PBE0-D3(BJ)//ωB97X-D3(BJ) gives gas-phase Br⁺ formation via e⁻ + PBr → P + Br⁺ + 2e⁻ (remark: not checked against measurements) a thermochemical onset at 0 K of 14.66 eV.
r²SCAN+rVV10 gives a surface Mo atom (bonded to 10 Mo, and to F and W of the adsorbate; level with the adsorbate-free surface's top heavy atom; one of 2 alike) beside the adsorbed product of the step WF6 → WF5* + F* on bare Mo(110) (coverage 0.89 per nm²) (remark: the product may have lower forms) a d_min(Mo–Mo) of 2.66 Å, a longest Mo–Mo bond length of 3.33 Å, a distance from surface Mo to the bonded F atom of the adsorbate of 2.20 Å and a distance from surface Mo to the bonded W atom of the adsorbate of 2.64 Å.